Calculated properties

When Ba4SbBr5 (C2/m) is calculated with MGGAC, the calculated bandgap energy is 2.27 eV.

When Ba2Au2Sn (C2/c) is calculated with HISS, the calculated bandgap energy is 0.00 eV.

We ran DFT (PBEsol) on SrHfO3 (P63/mmc) and found that its calculated bandgap energy is 3.67 eV. As measured, SrHfO3 (cubic perovskite, Pm-3m) has a band gap of 6.1 eV.

When D019 Ti3In (#194) is calculated with LAK, the calculated bandgap energy is 0.00 eV.

We ran DFT (PBEsol) on Fe6Pt5Ni (#71) and found that its calculated bandgap energy is 0.00 eV.

We ran BLYP on Ti2Te (P63/mmc) and found that its calculated bandgap energy is 0.00 eV.

When Sr2AuCd3 (#44) is calculated with MS-PBEl, the calculated bandgap energy is 0.00 eV.

When VCrPt6 (#123) (+1.5% (001) biaxial strain) is calculated with WC, the calculated bandgap energy is 0.00 eV.

We ran HSE06 hybrid DFT on Ba2HfZrSb4 (#10) and found that its calculated bandgap energy is 0.00 eV.

We ran vdW-DF3-opt1 on δ-VPO5 (+2% [001] uniaxial strain) and found that its calculated bandgap energy is 1.86 eV.

We ran rSCAN on NbAu (#123) (-1% (001) biaxial strain) and found that its calculated bandgap energy is 0.00 eV.

When Al4B3As7 (Imm2) is calculated with TASK, the calculated bandgap energy is 1.43 eV.